compound; symmetry; system; theory; remark; result
tantalum; Im-3m; random distribution of Ni on the Ta sublattice, 3.0 defects per 100 lattice sites; DFT (PBEsol); -; "typical Ni–Ni nearest-neighbor distance 4.70 Å; typical separation of Ni from its nearest Ta neighbour 2.77 Å; typical Ta–Ta nearest-neighbor distance 2.81 Å"
beta-silicon nitride; -; Al–Mg defect pair (Al_Si–Mg_Si), charge 0, spin 1/2, about C1 symmetry, nucleus: N with 2 Si at 1.73 Å and 1 Mg at 2.05 Å, with the most spin; r2SCAN on HSE06 geometries; in a test radical the isotropic part was over 25% off the all-electron value; "isotropic hyperfine parameter A_iso of ¹⁴N 29.6 MHz; ¹⁴N anisotropic hyperfine constant b (A∥ = a + 2b) 25.2 MHz"
gallium zinc oxide (amorphous, 1 Ga per 2 Zn); -; "Zn atom (neighbours O at 1.90, 1.94 and 2.09 Å; H at 1.68 Å; nearest metal Zn at 3.04 Å; 1.68 Å from the defect) at an O vacancy holding one H (charge +1; as H on metal; the missing O was bonded to 1 Ga and 3 Zn; nearest metals Zn at 1.7 Å, Zn at 2.3 Å, Zn at 2.5 Å, Zn at 2.6 Å and Ga at 3.3 Å)"; HSE06 ΔSCF on r2SCAN geometries; "not checked against measurements; a learned potential made the glass; includes a lasting rearrangement of the glass; without the cell's charged background, about 0.2 eV higher per unit of positive charge"; E_B(Zn 2p) − ⟨E_B(Zn 2p, defect-free film)⟩ -0.04 eV
Al2SiO5 (amorphous); -; reaction Al-O + NH3 → Al-NH2 + H-O of one molecule with one Al-O bond, typical-bond average, N = 2; r2SCAN+rVV10; "this method missed its lab check on reaction energies; a learned potential made the glass; the search is unsure in glasses with a metal; at some sites the attacked bond doesn't fully break"; ΔE_rxn (vs. free molecule + empty glass, negative = favourable) 1.89 eV
sinoite (disilicon dinitride oxide); -; B–O defect pair (B_Si–O_N), charge +1, spin 1/2, about C1 symmetry, nucleus: Si with 1 O at 1.60 Å and 3 N at 1.69 to 1.82 Å, 1.82 Å from the atom with the most spin; HSE06 hybrid DFT; -; "net spin within the atom's Voronoi cell -0.006 electrons; s-orbital spin population in the atom's PAW sphere -0.003 electrons; N_p↑ − N_p↓ in the atom's PAW sphere -0.008 electrons; d contribution to the site's PAW-sphere spin magnetisation 0.001 electrons"
SiF3-N(SiH3)2 + H3O⁺ acid hydrolysis reaction in water (Si–N cleavage, silicon nitride cluster model); -; 4 extra explicit H2O, [etchant] = 1 M, associative pathway; r2SCAN-D4/SMD//B3LYP-D4; "this method missed its lab check; probably too high, as the hydronium must stay beside the bond"; "Gibbs free energy of association of the separated reactants into the reactant complex at 25 °C 30.0 kJ mol⁻¹; Gibbs energy of activation Δ‡G for TS1 measured from the isolated reactants (formation of the Si-O bond, 25 °C) 45.2 kJ mol⁻¹; ΔG for forming the first intermediate, an adduct, from the separate reactants at 25 °C 32.6 kJ mol⁻¹; Gibbs free energy change from the isolated reactants to the second transition state (involving 2 H transfers) at 25 °C 41.3 kJ mol⁻¹; ΔG of the second intermediate vs. separated reactants (adduct, 25 °C) 21.8 kJ mol⁻¹; ΔG‡ for Si-N bond cleavage via TS3 measured from the separated reactants at 25 °C 25.5 kJ mol⁻¹"
SiO2 layer on the 4H-SiC(1-100) surface; -; "O atom (bonded to 2 Si at 1.65 Å with an angle of 116°; bonded to the added Si; 1.6 Å into the amorphous SiO2 from the interface) at Si on C's site (charge 0; 0.2 Å into the amorphous SiO2 from the interface) in a stack"; HSE06 ΔSCF; "atoms' shifts narrowly missed their lab check; one small model of the interface"; O 1s core-electron binding energy shift (ΔCEBE), zeroed at the interior average of the amorphous SiO2 film without the defect -0.87 eV
Ar impurity at the Σ9 (114)[1-10] symmetric tilt grain boundary in body-centered cubic Mo; -; 1 solute atom per 0.84 nm²; r2SCAN meta-GGA; not checked against measurements; E(solute at its as-cleaved free-surface site) − E(solute on a substitutional site in bulk Mo) -7.73 eV
the gas-phase dissociation Y(NHMe)3 → Y(NHMe)2 + NHMe; -; -; CCSD(T)//ωB97X-D3(BJ); not checked against measurements; ΔE_diss(0 K) 3.82 eV
CuCl2 surface with (001) orientation; -; reaction Cu(CNCH3)* + 2 Cl* → Cu vacancy + CuCl2(CNCH3)(g) at a top Cu atom (originally bonded to 4 Cl), simulation cell with a 1.67 nm² cross-section parallel to the surface; HSE06-D3(BJ)//r2SCAN+rVV10; "not checked against measurements; a lower magnetic state may exist; a structure isn't fully relaxed; another spin state is close in energy; includes a change of distant moments; its electronic state is in doubt"; desorption energy (E_des) of the etch product 2.20 eV
single interstitial Ir atom in a-La2Si2O7; -; in charge state +2, E_F = (E_VBM + E_CBM)/2, averaged over the most favourable site per cell; DD-PBE0 on r2SCAN geometries; "not checked against measurements; a learned potential made the glass"; solution energy relative to an isolated Ir atom -3.39 eV
α-cristobalite SiO2(101) slab terminated by 4.9 single Si–OH groups per nm² of surface; -; "etch step (*NH)2(*O)SiF + H(g) → (*NH)2SiHF + *O• (H• breaking the Si-O back bond, from the Si side; NH in place of two of the site's O neighbours), computational cell spanning 1.63 nm² in the surface plane"; HSE06-D3(BJ)//r2SCAN+rVV10 with a CCSD(T) cluster correction; not checked against measurements; "E_ads of the reactant (negative if bound) -0.04 eV; energy of reaction (infinitely separated reactants to product) 2.29 eV"
aminated monoclinic HfO2(001), with 3.8 bridging NH2 and 3.8 bridging OH per nm², then modified (added HCl: 1.9 per nm²); -; recoil ejection of HfCl from the surface, single trajectory, E_recoil = 25.11 eV, HfCl with its bridging ligands kicked collectively along the outward normal, 6 Hf–O + 1 Cl–Hf bonds to the surface, Hf depth 3.18 Å below the top atom, cell area 1.06 nm², 0 K; r2SCAN molecular dynamics; may be off, as the trajectory didn't conserve energy well; "potential energy change at 104.8 fs 14.26 eV; potential energy change at 133.3 fs 15.50 eV; potential energy change at 167.43 fs 15.39 eV; potential energy change at 204.72 fs 17.15 eV; potential energy change at 255.43 fs 17.55 eV; potential energy change at 309.36 fs 16.55 eV"
oxygen-deficient ferroelectric o-phase Hf0.5Zr0.5O2 (Pca2_1), uncompensated, O-site vacancy fraction 1.56%; -; -2% biaxially strained (111) film, disorder represented by a single Hf16Zr16O63 SQS, concerted polarization flip via Pbcm as the oxygens pass between cations from one side of their plane to the other; r2SCAN+rVV10; not checked against measurements; "polarization switching barrier 123.2 meV per formula unit; energy difference between the reversed and initial states at fixed dopant positions 2.9 meV per formula unit; spontaneous polarization P_s (half the switched charge along c) 64.1 μC cm⁻²; out-of-plane spontaneous polarization 38.3 μC cm⁻²"
AlH(CH3) adsorbed on the CH3O-precovered Al-terminated Al3Ta(110) surface (8.6 CH3O/nm²); -; 1.4 nm² of surface per periodic cell; rev-vdW-DF2; "the surface itself rearranges; the layer rearranges into a lower form than its reference; an adsorbed state may be short-lived; the layer has a lower arrangement that the search missed"; "net adsorbate charge (Bader partitioning of the electron density) -0.58 e; change in work function due to adsorption 0.08 eV; ω_max of the adsorbate (harmonic) 3035 cm-1"
oxygen-deficient ferroelectric o-phase HfO2 (Pca2_1), uncompensated, O-site vacancy fraction 3.12%; -; (001) film strained +2% biaxially, Hf32O62 model cell, O migrating across the cation planes during uniform switching via Pbcm; r2SCAN+rVV10; not checked against measurements; "polarization switching barrier 140.8 meV per formula unit; energy difference between the reversed and initial states at fixed dopant positions 0.0 meV per formula unit; spontaneous polarization P_s (half the switched charge along c) 68.6 μC cm⁻²"
triniobium aluminide; Pm-3n; substrate-free layer, 0.64 nm thick, parallel to the (111) plane, 9 atomic layers thick, Al-terminated top and bottom, current in the [1-21] direction at 300 K; PBEsol on rescaled r2SCAN geometries; not checked against measurements; "ballistic conductance per unit width at E − E_F = -0.2 eV 3.58 G₀/nm; ballistic conductance per unit width at E − E_F = -0.1 eV 3.45 G₀/nm; ballistic conductance per unit width at E − E_F = +0.1 eV 2.58 G₀/nm; ballistic conductance per unit width at E − E_F = +0.2 eV 2.23 G₀/nm"
melt-quenched amorphous InGaZnO4 (quench rate 270 K/ps); -; "O atom (neighbours Zn at 1.88 Å (which has 4 O), Zn at 1.97 Å (3 O), Zn at 1.98 Å (4 O), Zn at 2.05 Å (4 O); 2.69 Å from the defect) at an O vacancy holding one H (charge -1; as H on metal; the missing O was bonded to 1 In, 1 Ga and 2 Zn; nearest metals Ga at 1.7 Å, Zn at 1.9 Å, In at 2.1 Å, Zn at 2.2 Å and Zn at 3.4 Å)"; LAK on r2SCAN geometries; "such values missed their lab check; a learned potential made the glass; metals trap two of the electrons, and in HSE06 such forms are almost never as stable as charge +1"; "¹⁷O QCC (C_Q) 3.00 MHz; asymmetry parameter η of the electric field gradient tensor 0.14"
clean NiAl(110) surface with an adsorbed Sb_3 cluster; -; adsorption only, no surface reaction; RPBE; the same calculation in r2SCAN+rVV10 missed its lab check; energy of the non-flat (heaped or upright) geometry referenced to the flat-lying geometry 1.50 eV
commensurately strained Al0.25Ga0.75N on (0001) GaN; -; "Ga atom (bonded to 1 H at 1.84 Å and 4 N at 1.97 to 2.04 Å; bonded to the added H; 4.2 Å into the Al0.25Ga0.75N from the interface at the Ga face (0001) of GaN) at interstitial H (charge -1; 4.8 Å into the Al0.25Ga0.75N from the interface at the Ga face (0001) of GaN) in a stack"; PBEsol ΔSCF on HSE06 geometries; "atoms' shifts narrowly missed their lab check; one small model of the interface; the alloy is an ordered stand-in"; "Ga 2p BE shift vs. the same atom without the defect -0.67 eV; Ga 2p ΔBE, initial-state part (with defect minus without, same atom) -0.66 eV; final-state component of the Ga 2p CLS vs. the same atom in the defect-free cell -0.01 eV"
lone H ad-atom on Al(100); -; -; r2SCAN+rVV10; -; "minimum adatom–Al distance in the ground-state adsorption geometry 1.77 Å; adsorption height at the most stable site, measured from the clean surface's topmost atom 1.04 Å; abs(m_s) of the adatom from Hirshfeld partitioning, lowest-energy adsorption site 0.00 μ_B"
SiHCl3(ads) → SiHCl2(ads) + Cl(ads) on Si-terminated CoSi2(111), acac-precovered at 3.4 nm⁻²; -; 1.49 nm² cell, acac: acetylacetonate; harmonic transition-state theory on rev-vdW-DF2; "this method missed its lab check on clean surfaces' barriers; the layer has a lower arrangement that the search missed; the barrier may be too high, as the path starts above the reactants' lowest state; counts from the reactant's rearranged layer; the top may be too high, as its layer is in a higher form than the reactant's; the barrier may be too low, as DFT didn't follow the whole path"; common logarithm of the reaction probability per surface collision from the gas phase at 300 °C, layer blocking not included -16.9
reaction Co(acac)2* → Co(acac)* + acac* on Al/Co-terminated CoAl(110); -; acac: acetylacetonate; harmonic transition-state theory on rev-vdW-DF2; "this method missed its lab check on barriers; the program warned about an electronic state"; "log10 of the forward rate constant in s⁻¹ at 200 °C 0.2; log10 of the forward rate constant in s⁻¹ at 300 °C 2.8; log10 of the forward rate constant in s⁻¹ at 400 °C 4.6; log10 of the reverse reaction rate per site in s⁻¹ at unit coverages and 300 °C -1.5"
hydroxylated α-Al2O3(0001), with 15.3 bridging OH per nm²; -; "band of the bend of OH bonded to two Al (mixed with the rock of CH3 bonded to Si; the lower in wavenumber of 2 such; 2 modes per cell) at the reacting site before the step O-H* + O-SiMe2(NMe2)* → (O)2SiMe2* + HNMe2 (earlier: SiMe2(NMe2)2 binds at O-H and loses NMe2 as HNMe2), 1.4 nm² cell"; r2SCAN+rVV10; such values missed their lab check in r2SCAN+rVV10; "min. harmonic freq. in the band 844 cm-1; highest harmonic frequency in the band 856 cm-1; harmonic vibrational frequency for an electric field normal to the surface 856 cm-1; ω_harm (E ∥ surface) 851 cm-1"
TiN(111) with a full NH adlayer extending the nitrogen sublattice; -; "Cl atom (in ClH2Si; bonded to Si; accepting 2 H bonds from N) of the adsorbed product of the step N-H* + SiH2Cl2 → N-SiH2Cl* + HCl, adsorbate coverage of 1.08 per nm²"; RPBE ΔSCF on r2SCAN+rVV10 geometries; "its lab check passed, but had no case like this; an idealized termination; the product may have lower forms; the hole is probably overscreened in this small cell"; Cl 2p3/2 core-level binding energy (CLBE, Fermi-level reference, aligned to one measured peak) 200.27 eV
the aqueous equilibrium [Ge(C2H4NO2)(OH)4]⁻ + C2H5NO2 ⇌ [Ge(C2H4NO2)2(OH)3]⁻ + H2O; -; ligand, in any protonation state: glycinate; PBE0-D3(BJ)/SMD//B3LYP-D4 with 12 explicit outer waters; not checked against measurements, and ωB97M-V/SMD's mean absolute error on binding constants is 2.5 log units; log K_eq at 25 °C -3.1
Cl-terminated Si0.5Ge0.5(100)-(2×1) (one Cl per dimer atom); -; one impact of a neutral 50 eV Ar atom, normal incidence, aimed 0.1 Å from the highest atom (Cl), path passing 0.10 Å from Cl 2.0 Å above the top and 0.75 Å from Ge at the top, slab at 0 K; r2SCAN molecular dynamics; one trajectory, not a mean; "shortest distance reached between the projectile and any chlorine atom 1.33 Å; shortest distance reached between the projectile and any germanium atom 3.13 Å; largest kinetic energy acquired by a recoiling Si atom of the target 8.75 eV; largest kinetic energy acquired by a recoiling Ge atom of the target 27.54 eV; largest kinetic energy acquired by a recoiling Cl atom of the target 27.55 eV"
rutile titanium dioxide; P42/mnm; Mg–vacancy defect pair (Mg_Ti–Va_O), charge -1, spin 1/2, about C1 symmetry, nucleus: O with 2 Ti at 1.83 to 1.97 Å and 1 Mg at 1.97 Å, 1.97 Å from the atom with the most spin; HSE06 hybrid DFT; -; "¹⁷O HFC principal value A_ii (lowest in magnitude) 1.77 MHz; intermediate-magnitude principal value of the ¹⁷O hyperfine tensor 2.80 MHz; largest-magnitude principal value of the ¹⁷O hyperfine tensor 3.72 MHz; core-polarization contribution to the ¹⁷O isotropic hyperfine coupling constant -1.53 MHz"
single interstitial Ta atom in a-Al2O3; -; in charge state +2, E_F = (E_VBM + E_CBM)/2, averaged over the most favourable site per cell; r2SCAN meta-GGA; "not checked against measurements; a learned potential made the glass"; "insertion energy relative to bulk Ta 1.86 eV; solution energy relative to an isolated Ta atom -6.06 eV"
reaction Rh(EtCp)(cod)* + O* → Rh(EtCp)* + cyclo[CH(O)CH2CH2CHCHCH2CH2CH]* on Rh(111) precovered with 7.6 O per nm²; -; 1.57 nm² cell, cod: 1,5-cyclooctadiene; optB88-vdW//rev-vdW-DF2; "the same calculation in rev-vdW-DF2 missed its lab check on clean surfaces' barriers; includes a transfer of charge that depends on the cell, and is probably overstated; the layer has a lower arrangement that the search missed; the barrier may be too high, as the path starts above the reactants' lowest state; the layer rearranges into a higher form than its reference, and a lower one may exist; the search may have missed a lower arrangement of the layer; only an estimate, as no saddle converged"; activation energy relative to the separately adsorbed reactants 2.37 eV
diamond-cubic Ge; Fd-3m; Al on Ge's site next to Sb on Ge's site, at the measured lattice, charge 0, C3v symmetry, atom: the defect's Al, with 3 Ge and 1 Sb as neighbours; r2SCAN meta-GGA; -; "highest single-atom vibrational wavenumber with all other atoms frozen 350 cm-1; single-atom vibrational frequency along the axis of intermediate stiffness with all other atoms frozen 350 cm-1; lowest vibrational wavenumber from the single-atom partial Hessian (all other atoms frozen) 310 cm-1"
aqueous GaCl2(H2O)-OGa(OH)2(H2O) + H2O2 reaction (Ga–O cleaved, etchant O–O bond preserved, Ga2O3 cluster model); -; pathway with the entering group first bound to the metal, at 1 M etchant with 3 more explicit waters; LC-ωPBE-D3(BJ)/SMD//B3LYP-D4; "this method missed its lab check; the change with temperature is unreliable; the metal has fewer neighbors than in many solids, so may react far more easily than its film; the metal may hold too few waters; ωB97M-V's barriers on metals are below measured ones; forms with a further bridge, which can be much lower, were left out"; log10 of the per-bond transition state theory rate in s⁻¹ at 80 °C in 1 M etchant 4.8